Simulation summary

Q: What does HISS give for a sheet of ThOPo (P4/nmm) (1 layer)?
A: The electron band mass is 0.23 mₑ.

Task: estimate the DFT (PBEsol) result for Ba5CaSi12 (C2/m) (far pair) (remark: doubtful: the result may have an error that comes from the set-up or the analysis).
Answer: E(pair) − E(isolated defects) -0.018 eV

Q: What does DFT (PBEsol) give for Ga substituting for V in NbVO5 (Pnma) (1 in 4) (remark: doubtful: the cell isn't fully relaxed)?
A: The cell spin magnetic moment is 1.559 μB and the largest local spin magnetic moment μ_spin is 0.230 μB.

Task: estimate the HLE17 result for the ordered Mg0.5Zn0.5Se(100) surface (Pmn21) (10.2 Å film).
Answer: E_vac − E_CBM 4.23 eV

Q: What does r2SCAN meta-GGA give for the ordered In0.8Al0.2Sb(100) surface (I-4m2) (4.6 Å film)?
A: The surface energy σ is 0.40 J m⁻².

Task: estimate the r2SCAN meta-GGA result for a neutral N-on-C antisite in Y4CNO2 (I4/mmm) (32-atom cell, from the pure elements).
Answer: formation enthalpy -2.28 eV

Task: estimate the HSE06 hybrid DFT result for the Ta3W2Mo(11-20) surface (P3m1) (4.6 Å film).
Answer: computed energy gap 0.00 eV

Q: What does r2SCAN-L give for Zn3SiGe2P6 (C2) (remark: doubtful: it includes the strain energy of another functional's geometry)?
A: The E_mix (ref. ZnGeP2 and ZnSiP2, both P-4m2) is -0.429 meV atom⁻¹.

Task: estimate the r2SCAN+SOC result for Mg3IrCu2 (P-3m1).
Answer: ΔHf -0.18 eV/atom

Task: estimate the mTASK result for BaAlGaB2O7 (R3).
Answer: strong optical absorption onset E_onset at 10 μm⁻¹ 8.683 eV, 589 nm reflectivity 3.590 %, refractive index at 589 nm 1.468, k at 589 nm 0.000, refractive index at 193 nm 1.570 and k at 193 nm 0.000

Task: estimate the HISS result for a (110) slab of Ba2AuP (about 8 Å thick (on the ordered crystal's own axes), with Sb for the outermost P).
Answer: E_vac − E_CBM 2.75 eV

Task: estimate the HSE06 hybrid DFT result for the Cs2Cd2OSe2(010) surface (C2/m) (6.5 Å film).
Answer: mean distance to the closest neighbouring atom 2.496 angstrom, height difference between the highest and lowest nuclei in the film 4.806 angstrom and minimum nearest-neighbour distance 2.024 angstrom

Q: What does rev-vdW-DF2 give for Mo substituting for Hf (13-fold site) in Hf3Te2 (I4/mmm) (1 in 15) (remark: doubtful: it includes the strain energy of another functional's geometry)?
A: The substitution energy E_sub is 1.47 eV.

Q: What does r2SCAN meta-GGA give for ScZr4Ru5 (P4/mmm)?
A: The cell volume per atom is 17.2 Å^3/atom.

Task: estimate the r2SCAN+rVV10 result for TlNbOBr4 (C2).
Answer: electron band mass 0.93 mₑ

Q: What does r2SCAN meta-GGA give for the Ti5Pd3(110) surface (P4/mmm) (8.2 Å film)?
A: The vacuum work function is 4.04 eV.

Task: estimate the r2SCAN meta-GGA result for the SrPdAgSi2(100) surface (I-4m2) (4.3 Å film).
Answer: density of states within about 0.2 eV of the Fermi energy 0.418 states/eV per atom

Task: estimate the HSEsol result for the In2Sn5(100) surface (Immm) (8.4 Å film).
Answer: computed energy gap 0.00 eV

Q: What does HSE12 give for the (110) surface of Mn2FeGa (Fm-3m) (8.2 Å film) (remark: doubtful)?
A: The vacuum work function is 4.32 eV.

Q: What does r2SCAN meta-GGA give for Mg_In (site 2 of 4) in In4Ga3P3Sb4 (P1) (1 in 8) (remark: doubtful)?
A: The substitution energy E_sub is 0.08 eV.

Q: What does DFT (PBEsol) give for TaNi2Au (Fmmm)?
A: The θD from elastic constants is 278.1 K.

Q: What does HSE06 hybrid DFT give for Ge_Sb in YGa2Sb (P4/mmm) (1 in 8)?
A: The density of states within about 0.4 eV of the Fermi energy is 0.330 states/eV per atom.

Q: What does DFT (PBEsol) give for Y8FeSb3Te3Se (R-3m)?
A: The ΔHf is -1.10 eV/atom.

Q: What does r2SCAN meta-GGA give for a neutral O vacancy (site 3 of 3) in BaCrSeO6 (C2) (27-atom cell, from the pure elements)?
A: The formation enthalpy is 1.76 eV.